Au [Fm-3m], N at an interstitial site (N_i), N absorbed from N2 gas into its preferred site, coordinated to 4 Au
functional: RPBE on rescaled r2SCAN geometries
remark: the same calculation in r2SCAN missed its lab check on heats of solution
solution energy E_sol excluding zero-point energy: 4.06 eV
dissolution energy with r2SCAN zero-point correction: 4.08 eV

HfO2 (polar orthorhombic Pca2₁) doped with La on 6.25% of the cation sublattice and charge-balanced by vacancies on 1.56% of O sites, (001) film with ε_xx = ε_yy = 0% in the film plane, one quasirandom Hf30La2O63 supercell, monodomain, index 1 for the long axis, index 3 for the polarization direction relative to fluorite
functional: DFT (PBEsol)
remark: not checked against measurements
33 component of the piezoelectric stress tensor e: -1.39 C/m²
31 component of the piezoelectric stress tensor e: -1.56 C/m²
32 component of the piezoelectric stress tensor e: -1.45 C/m²
15 component of the piezoelectric stress tensor e: -0.29 C/m²
24 component of the piezoelectric stress tensor e: 0.61 C/m²

Ga2O3 (amorphous), O atom (bonded to 3 Ga; 3.80 Å from the defect) at an O vacancy (charge +2; the missing O was bonded to 3 Ga; nearest metals Ga at 2.0 Å, Ga at 2.2 Å, Ga at 2.6 Å, Ga at 3.1 Å and Ga at 3.4 Å)
functional: DFT (r2SCAN)
remark: not checked against measurements; a learned potential made the glass; without the cell's charged background, about 0.2 eV higher per unit of positive charge; with the core hole its sign may differ
O 1s binding energy shift in the initial-state approximation, relative to the O mean in the pristine film: 0.10 eV
O 1s binding energy shift in the initial-state approximation, relative to the same atom without the defect: -0.04 eV

TiSi2 [Fddd], randomly placed V atoms on Ti sites, Ti-site fraction 9%, overall site fraction 2.9/100
functional: r2SCAN on PBEsol geometries
DOS at E_F: 0.33 states/(eV atom)

a-InGaZnO4 cooled at a rate of 3 × 10¹² K/s, O atom (bonded to 2 In and 1 Ga; to 2 In and 2 Ga without the defect; 3.17 Å from the defect) at an O vacancy holding one H (charge -1; as H on metal; the missing O was bonded to 1 In, 1 Ga and 2 Zn; nearest metals Zn at 1.3 Å, Ga at 1.9 Å, Zn at 1.9 Å, In at 2.6 Å and Ga at 3.2 Å)
functional: HSE06 on r2SCAN geometries
remark: such values missed their lab check; a learned potential made the glass; it may ionize in a larger cell; metals trap two of the electrons, and in HSE06 such forms are almost never as stable as charge +1
¹⁷O NMR quadrupolar coupling parameter C_Q: -4.03 MHz

H adatom on CH3-precovered, Al-terminated Al3Ti(110) (8.6 CH3 per nm²), periodic surface cell of 1.4 square nanometres
functional: rev-vdW-DF2
remark: the surface itself rearranges; the layer rearranges into a lower form than its reference; the layer is metastable
ΔWF on adsorption: -0.02 eV
upper end of the adsorbate's harmonic vibrational spectrum: 1408 cm^-1

H-terminated Ge(111) (one H per top Ge) with 2.4 O per nm² adsorbed, reaction 1/2 O2(g) → O(surface), in-plane supercell area: 1.25 nm2
functional: r2SCAN+rVV10
remark: this method missed its lab check on metals
average ΔE of reaction over the coverage range from zero to the present coverage: -2.57 eV
ΔE_r averaged over the coverage interval starting at 1.6 nm⁻² and ending at this coverage: -2.61 eV

cubic In2O3, Sn–vacancy defect pair (Sn_In–V_O), In site type: 6 × O at mean 2.19 Å, spin polarization 0 μB at q = +3 and 1 μB at q = +2
functional: HISS
remark: one charge is never the lowest (negative U); the pair isn't bound at some charges; the host also self-traps holes; from an extrapolated curve; such barriers missed their lab check, and real ones can be far lower
non-radiative hole-capture barrier by Marcus theory, starting from charge state +2: 1.73 eV